Computed values

Compound & Symmetry & System & Method & Remark & Energy relative to the Amm2 order with 53% unlike pairs [meV/atom] \\
\hline
LaAcBa$_2$O$_4$I$_2$ & No. 6 & Amm2-type order, 76% pairs of dissimilar atoms & MS0 & doubtful: it includes the strain energy of another functional's geometry & -13.39 \\